CoAgAl2 (P4/mmm, No. 123), under 6 GPa / TPSS / magnetization M: 0.13 Bohr magnetons per atom
CdZnSSe (Amm2, No. 38) / LDA / formation energy per atom: -0.37 eV atom⁻¹